compound & system & method & result \\
\hline
gaseous SnMe2(tBu) & name: (tert-butyl)dimethyltin & ωB97M-V//ωB97X-D3(BJ) & Sn 5p contribution to the hole orbital after ionisation without geometry relaxation 61 %; C 2p contribution to the hole orbital after ionisation without geometry relaxation 16 %; Sn 5s contribution to the hole orbital after ionisation without geometry relaxation 12 %; H 1s contribution to the hole orbital after ionisation without geometry relaxation 7 %; rms radius of the hole orbital for vertical ionization 2.0 Å \\
gaseous SnMeI & name: iodo(methyl)tin & ωB97M-V//ωB97X-D3(BJ) & Sn 5p contribution to the hole orbital after ionisation without geometry relaxation 28 %; I 5p contribution to the hole orbital after ionisation without geometry relaxation 28 %; C 2p contribution to the hole orbital after ionisation without geometry relaxation 19 %; Sn 5s contribution to the hole orbital after ionisation without geometry relaxation 18 %; rms radius of the hole orbital for vertical ionization 2.2 Å \\
gaseous SnEt2Cl & name: chlorodiethyltin & ωB97M-V//ωB97X-D3(BJ) & Sn 5p contribution to the hole orbital after ionisation without geometry relaxation 50 %; C 2p contribution to the hole orbital after ionisation without geometry relaxation 18 %; Sn 5s contribution to the hole orbital after ionisation without geometry relaxation 15 %; Cl 3p contribution to the hole orbital after ionisation without geometry relaxation 8 %; H 1s contribution to the hole orbital after ionisation without geometry relaxation 4 %; rms radius of the hole orbital for vertical ionization 2.0 Å \\
gaseous SnMe2F & name: fluorodimethyltin & ωB97M-V//ωB97X-D3(BJ) & Sn 5p contribution to the hole orbital after ionisation without geometry relaxation 48 %; Sn 5s contribution to the hole orbital after ionisation without geometry relaxation 19 %; C 2p contribution to the hole orbital after ionisation without geometry relaxation 17 %; F 2p contribution to the hole orbital after ionisation without geometry relaxation 5 %; H 1s contribution to the hole orbital after ionisation without geometry relaxation 5 %; fraction of the vertically ionized orbital outside the occupied free-atom shells 4 % \\
gaseous SnH(CF3) & name: hydrido(trifluoromethyl)tin & ωB97M-V//ωB97X-D3(BJ) & Sn 5p contribution to the hole orbital after ionisation without geometry relaxation 46 %; Sn 5s contribution to the hole orbital after ionisation without geometry relaxation 20 %; F 2p contribution to the hole orbital after ionisation without geometry relaxation 10 %; H 1s contribution to the hole orbital after ionisation without geometry relaxation 9 %; C 2p contribution to the hole orbital after ionisation without geometry relaxation 7 %; fraction of the vertically ionized orbital outside the occupied free-atom shells 4 % \\
gaseous SnMe(OMe)2 & name: dimethoxo(methyl)tin & ωB97M-V//ωB97X-D3(BJ) & Sn 5p contribution to the hole orbital after ionisation without geometry relaxation 34 %; O 2p contribution to the hole orbital after ionisation without geometry relaxation 23 %; Sn 5s contribution to the hole orbital after ionisation without geometry relaxation 21 %; C 2p contribution to the hole orbital after ionisation without geometry relaxation 12 %; fraction of the vertically ionized orbital outside the occupied free-atom shells 4 %; rms radius of the hole orbital for vertical ionization 2.0 Å \\
gaseous SnHF2 & name: difluorohydridotin & ωB97M-V//ωB97X-D3(BJ) & Sn 5p contribution to the hole orbital after ionisation without geometry relaxation 38 %; Sn 5s contribution to the hole orbital after ionisation without geometry relaxation 26 %; F 2p contribution to the hole orbital after ionisation without geometry relaxation 16 %; H 1s contribution to the hole orbital after ionisation without geometry relaxation 15 %; fraction of the vertically ionized orbital outside the occupied free-atom shells 5 %; rms radius of the hole orbital for vertical ionization 1.7 Å \\
gaseous Sn(SiH3)3 & name: tris(silyl)tin & ωB97M-V//ωB97X-D3(BJ) & Sn 5p contribution to the hole orbital after ionisation without geometry relaxation 75 %; H 1s contribution to the hole orbital after ionisation without geometry relaxation 10 %; Sn 5s contribution to the hole orbital after ionisation without geometry relaxation 6 %; Si 3p contribution to the hole orbital after ionisation without geometry relaxation 5 %; rms radius of the hole orbital for vertical ionization 2.0 Å \\
gaseous Sn(NEtMe) & name: (ethylmethylamido)tin & ωB97M-V//ωB97X-D3(BJ) & Sn 5p contribution to the hole orbital after ionisation without geometry relaxation 96 %; rms radius of the hole orbital for vertical ionization 1.9 Å \\
gaseous SnH2(SiH3) & name: dihydrido(silyl)tin & ωB97M-V//ωB97X-D3(BJ) & Sn 5p contribution to the hole orbital after ionisation without geometry relaxation 74 %; Sn 5s contribution to the hole orbital after ionisation without geometry relaxation 9 %; H 1s contribution to the hole orbital after ionisation without geometry relaxation 8 %; Si 3p contribution to the hole orbital after ionisation without geometry relaxation 5 %; rms radius of the hole orbital for vertical ionization 1.9 Å \\
gaseous SnHEt & name: ethylhydridotin & ωB97M-V//ωB97X-D3(BJ) & Sn 5p contribution to the hole orbital after ionisation without geometry relaxation 47 %; C 2p contribution to the hole orbital after ionisation without geometry relaxation 21 %; Sn 5s contribution to the hole orbital after ionisation without geometry relaxation 18 %; H 1s contribution to the hole orbital after ionisation without geometry relaxation 10 %; rms radius of the hole orbital for vertical ionization 1.9 Å \\
gaseous Sn(acac) & name: (acetylacetonato)tin & ωB97M-V//ωB97X-D3(BJ) & Sn 5p contribution to the hole orbital after ionisation without geometry relaxation 90 %; O 2p contribution to the hole orbital after ionisation without geometry relaxation 5 %; rms radius of the hole orbital for vertical ionization 2.0 Å \\
gaseous SnBr & name: tin monobromide & ωB97M-V//ωB97X-D3(BJ) & Sn 5p contribution to the hole orbital after ionisation without geometry relaxation 87 %; Br 4p contribution to the hole orbital after ionisation without geometry relaxation 9 %; rms radius of the hole orbital for vertical ionization 1.9 Å \\
gaseous SnMe2(iPr) & name: isopropyldimethyltin & ωB97M-V//ωB97X-D3(BJ) & Sn 5p contribution to the hole orbital after ionisation without geometry relaxation 61 %; C 2p contribution to the hole orbital after ionisation without geometry relaxation 15 %; Sn 5s contribution to the hole orbital after ionisation without geometry relaxation 13 %; H 1s contribution to the hole orbital after ionisation without geometry relaxation 6 %; rms radius of the hole orbital for vertical ionization 2.0 Å \\
gaseous SnMe2(OMe) & name: methoxodimethyltin & ωB97M-V//ωB97X-D3(BJ) & Sn 5p contribution to the hole orbital after ionisation without geometry relaxation 46 %; Sn 5s contribution to the hole orbital after ionisation without geometry relaxation 17 %; C 2p contribution to the hole orbital after ionisation without geometry relaxation 15 %; O 2p contribution to the hole orbital after ionisation without geometry relaxation 11 %; H 1s contribution to the hole orbital after ionisation without geometry relaxation 5 %; rms radius of the hole orbital for vertical ionization 1.9 Å \\